an extra Ru atom in amorphous As2Se3, charge -1, Fermi level at mid-gap, mean over cells' lowest sites
functional: DFT-r2SCAN
remark: not checked against measurements; a learned potential made the glass; the guest binds to a flaw of the glass in some cells
solution energy relative to bulk Ru: -0.29 eV
insertion energy relative to an isolated Ru atom: -6.56 eV

a-In–Ga–Zn–O with cation ratio In:Ga:Zn = 1:3:6, Ga atom (bonded to 4 O; 3.47 Å from the defect) at an O vacancy (charge 0; the missing O was bonded to 2 Ga and 2 Zn; nearest metals Ga at 1.5 Å, Zn at 1.6 Å, Zn at 2.3 Å, Ga at 2.7 Å and Ga at 3.5 Å)
functional: DFT-r2SCAN
remark: such values missed their lab check; a learned potential made the glass
⁷¹Ga QCC (C_Q): -20.4 MHz
η (EFG): 0.62

a single Ti adatom on W(211)
functional: transition-state theory on RPBE with PBEsol's prefactor
remark: the same calculation in r2SCAN+rVV10 missed its lab check on barriers; the prefactor is assumed, and may be tenfold off
per-path rate constant for adatom exchange with a surface atom at 25 °C: 9.2e-23 s⁻¹
per-path rate constant for adatom exchange with a surface atom at 100 °C: 8.3e-16 s⁻¹
per-path rate constant for adatom exchange with a surface atom at 250 °C: 7.1e-08 s⁻¹
per-path rate constant for adatom exchange with a surface atom at 400 °C: 0.0018 s⁻¹

vitreous TiSi2O6, one Ar atom, at one cell's bottleneck, in a ring of 3 Ti, 4 Si and 7 O atoms, centred 2.19 Å from the nearest atom of the undisturbed glass, closest contact Ar to O 2.59 Å
functional: rev-vdW-DF2 on r2SCAN+rVV10 geometries
remark: not checked against measurements; a learned potential made the glass
overall permeation barrier along the optimal minimum-energy path (MEP) through the glass, referenced to the isolated gas species: 1.60 eV